PBEsol gives Si: the Si(001) surface with 2 Ge, 1 Si and 2 H added, structure 743d64 an energy relative to the starting structure of -1.55 eV.